DFT results

At the r2SCAN + SOC level, tetragonal MnCoRh4Ga2 intermetallic (space group P4/mmm) shows a Mn orbital magnetic moment (spin quantization axis along c) of 0.019 μ_B, a Co orbital magnetic moment (spin quantization axis along c) of 0.094 μ_B, a Rh orbital magnetic moment (spin quantization axis along c) of 0.021 μ_B, an orbital magnetic moment of manganese with spins along the a axis of 0.021 μ_B, an orbital magnetic moment of cobalt with spins along the a axis of 0.094 μ_B and an orbital magnetic moment of rhodium with spins along the a axis of 0.017 μ_B.

According to r2SCAN + SOC, La2MnRhO6 (space group C2/m) has a Mn orbital moment for magnetization along [0.64 0 1] of -0.009 μ_B, a Rh orbital moment for magnetization along [0.64 0 1] of 0.014 μ_B and a Mn orbital moment for magnetization along the b axis of 0.002 μ_B.

At the r2SCAN + SOC level, tetragonal lanthanum iron carbide LaFeC2 (space group P41) shows a La orbital magnetic moment (spin quantization axis along c) of -0.002 μ_B and an orbital magnetic moment of lanthanum with spins along the a axis of -0.002 μ_B.

According to r2SCAN + SOC, monoclinic calcium iron germanide CaFe2Ge2 (space group C2/m) has a Fe orbital moment for magnetization along the b axis of 0.061 μ_B, a Ge orbital moment for magnetization along the b axis of 0.002 μ_B, a Fe orbital moment for magnetization along [0.58 0 1] of 0.060 μ_B and a Ge orbital moment for magnetization along [0.58 0 1] of 0.003 μ_B.

According to r2SCAN + SOC, cubic TiFeCuGa intermetallic (space group F-43m) has a Fe orbital magnetic moment (spin quantization axis along c) of 0.033 μ_B and an orbital magnetic moment of iron with spins along the a axis of 0.036 μ_B.

According to r2SCAN + SOC, tetragonal Rh2MnAl intermetallic (space group P4/mmm) has a Rh orbital magnetic moment (spin quantization axis along c) of -0.003 μ_B, a Mn orbital magnetic moment (spin quantization axis along c) of 0.020 μ_B, an orbital magnetic moment of rhodium with spins along the a axis of 0.001 μ_B and an orbital magnetic moment of manganese with spins along the a axis of 0.021 μ_B.

According to r2SCAN + SOC, tetragonal LaFeGa6 intermetallic (space group P4/mmm) has a La orbital magnetic moment (spin quantization axis along c) of 0.000 μ_B, a Fe orbital magnetic moment (spin quantization axis along c) of 0.044 μ_B and an orbital magnetic moment of lanthanum with spins along the a axis of -0.004 μ_B.

At the r2SCAN + SOC level, tetragonal FeCo3Ga2 intermetallic (space group P4/mmm) shows a Fe orbital magnetic moment (spin quantization axis along c) of 0.048 μ_B and an orbital magnetic moment of iron with spins along the a axis of 0.045 μ_B.

According to r2SCAN + SOC, tetragonal Ti2Co3In intermetallic (space group P4/mmm) has a Ti orbital magnetic moment (spin quantization axis along c) of 0.001 μ_B and an orbital magnetic moment of titanium with spins along the a axis of -0.002 μ_B.

According to r2SCAN + SOC, monoclinic Ni4Pd5Pt2 intermetallic (space group C2/m) has a Pt orbital moment for magnetization along [1 0 −0.14] of 0.119 μ_B.

At the r2SCAN + SOC level, orthorhombic NbFeNiRh intermetallic (space group Pmmm) shows an orbital magnetic moment of iron with spins along the a axis of 0.055 μ_B and an orbital magnetic moment of rhodium with spins along the a axis of 0.010 μ_B.

According to r2SCAN + SOC, tetragonal FePd2Zn intermetallic (space group P4/mmm) has a Fe orbital magnetic moment (spin quantization axis along c) of 0.073 μ_B, a Pd orbital magnetic moment (spin quantization axis along c) of 0.018 μ_B, an orbital magnetic moment of iron with spins along the a axis of 0.051 μ_B and an orbital magnetic moment of palladium with spins along the a axis of 0.020 μ_B.